crystal & space group & system & method & remark & result \\
\hline
MnPd₄(001) & I4/m & film thickness 5.9 Å & vdW-DF-C09 & not the ground state; doubtful: it includes the strain energy of another functional's geometry & γ_surf 2.13 J/m^2 \\
LaAg₂Zn₂ & - & slab model of the (100) surface, around 8 Å in thickness, indices relative to the ordered structure's axes, outermost Ag exchanged for Au & HSE06 hybrid DFT & - & theoretical band gap 0.00 eV \\
InSbTe₂(112̄0) & R3m & film thickness 4.3 Å & r2SCAN meta-GGA & - & γ_surf 0.18 J/m^2 \\
Na₃Ca₂TaO₆(001) & Fddd & film thickness 14.6 Å & HSEsol & - & theoretical minimum direct energy gap 3.919 eV \\
HfTiTe4 & P-3m1 & I substituting for Te (site 2 of 4), 1 in 24 & r2SCAN+D3(BJ) & - & electronic DOS in a window of about ±0.4 eV centered on the Fermi energy 0.422 states/eV per atom \\
Ti₄CoAg(110) & P4/mmm & film thickness 8.3 Å & HSE06 hybrid DFT & - & total magnetic moment per atom 0.51 μ_B/atom \\
La5Ni2Sb & Fmmm & Sn substituting for Sb, 1 in 4 & SOGGA & doubtful: it includes the strain energy of another functional's geometry & energy of substitution 0.59 eV \\
ScZr₂Zn₅ & I4/mmm & - & BEEF-vdW & doubtful: it includes the strain energy of another functional's geometry & ΔHf -0.27 eV atom⁻¹ \\
Ti₃VC₂P₂ & P3m1 & - & r2SCAN meta-GGA & - & unit-cell edge length a 3.153 Å; c-axis lattice parameter 11.29 Å; density 4.791 g/cm3; average distance from each atom to its closest neighbor 2.222 Å; smallest interatomic separation 2.115 Å \\
Rh₂Ga₅ & P1̄ & neutral Ga vacancy defect (Vac_{Ga}) (9-fold site), Rh-rich limit, 28-atom supercell & DFT (PBEsol) & - & E_form 0.97 eV \\
Ba₄Sc₃O₁₀ & I4/mmm & neutral O vacancy defect (Vac_{O}) (site 2 of 4), relative to the pure elements, supercell of 34 atoms & SevenNet-l3i5 (machine-learned potential) & - & E_form -0.13 eV \\
Ti₂Rh & I4/mmm & - & r2SCAN meta-GGA & - & volume per atom 15.2 A^3/atom \\
Ca₂PbI₆ & P3̄1m & freestanding sheet, number of layers: 3 & HISS+SOC & - & theoretical band gap 3.47 eV \\
Sc₄PdNi₂Zn(101̄0) & R3̄m & film thickness 6.5 Å & HSEsol & doubtful: it includes the strain energy of another functional's geometry & γ_surf 1.60 J/m^2 \\
La₅AgSn₂ & I4/mmm & - & r2SCAN meta-GGA & - & unit-cell edge length a 7.283 Å; c-axis lattice parameter 9.237 Å \\
Cs₄RuO₄(001) & I4/m & film thickness 8.8 Å & HSE06 hybrid DFT & not the ground state & highest spin moment of any atom 1.200 μB \\
sulvanite-type Cu₃VTe₄ & - & Ti atom occupying a vanadium lattice site (Ti_{V}), 1 in every 4 substituted & WC & - & theoretical max. energy gap near EF 0.599 eV; theoretical E_LUMO − E_HOMO 0.000 eV \\
B1 SrO & - & Ir atom occupying a Sr lattice site (Ir_{Sr}), 1 in every 27 substituted & MS-PBEl & - & total spin magnetic moment of the cell 1 μB; highest spin moment of any atom 0.799 μB \\
Sn₂Ge₃SSe₄ & Cm & Sb atom occupying a Sn lattice site (Sb_{Sn}) (next to 6 Se), 1 in every 6 substituted & DFT (PBEsol) & - & theoretical E_LUMO − E_HOMO 0.000 eV \\
MoAl₅ & R3̄c & Cu atom occupying a Mo lattice site (Cu_{Mo}), 1 in every 8 substituted & r2SCAN meta-GGA & - & unit-cell edge length a 4.888 Å; c-axis lattice parameter 26.37 Å; mean distance between the dopant and its 12 nearest neighbours 2.787 Å; ΔV/V (per-atom volumes) 0.002 % \\
RhCu₂Al₃ & P4/mmm & Pb atom occupying an Al lattice site (Pb_{Al}) (next to 6 Al, 4 Cu and 4 Rh), 1 in every 12 substituted & optB86b-vdW & doubtful: it includes the strain energy of another functional's geometry & energy of substitution 2.74 eV \\
Ca₃SiO & Imma & In atom occupying a Ca lattice site (In_{Ca}) (11-fold site), 1 in every 18 substituted & DFT (PBEsol) & doubtful & energy of substitution 2.07 eV \\
CdZnS₂(010) & Cm & film thickness 9.8 Å & Stillinger-Weber (force field) & - & γ_surf 1.03 J/m^2 \\
ZnSiO₃ & Ibam & Sb atom occupying a Si lattice site (Sb_{Si}), 1 in every 12 substituted & AM05 & doubtful: it includes the strain energy of another functional's geometry & energy of substitution 5.71 eV \\